Within ωB97M-V//ωB97X-D3(BJ), gaseous NiCl2 (name: nickel dichloride) is found to have a Ni 3d component of the MO hosting the attached electron after geometry relaxation of the anion of 88 %, a Cl 3p component of the MO hosting the attached electron after geometry relaxation of the anion of 11 % and an excess-electron orbital RMS radius (optimised anion) of 1.1 Å. gaseous Ni(EtCp)F (name: (ethylcyclopentadienyl)fluoronickel) was studied in ωB97M-V//ωB97X-D3(BJ), where its Ni 3d component of the MO hosting the attached electron after geometry relaxation of the anion equals 73 %, its C 2p component of the MO hosting the attached electron after geometry relaxation of the anion equals 13 %, its Ni 4s component of the MO hosting the attached electron after geometry relaxation of the anion equals 11 % and its excess-electron orbital RMS radius (optimised anion) equals 1.4 Å.